Computed values

r2SCAN meta-GGA run on cubic cobalt disilicide (Fm-3m), vacancy on the Co sublattice paired with Ta in an interstitial position (V_Co–Taᵢ), in a hole beside the vacant site (remark: not checked against measurements; probably only metastable against splitting into two defects) finished: formation energy relative to that of off-center Ta on Co's site = -0.46 eV, formation energy relative to that of Ta's most stable site (extreme Co-rich limit, where a native defect costs no energy) = 1.59 eV, formation energy relative to that of Ta's most stable site (extreme Si-rich limit, where a native defect costs no energy) = 0.65 eV, formation energy relative to that of Ta's most stable site (chemical potentials midway between their two extremes) = 1.12 eV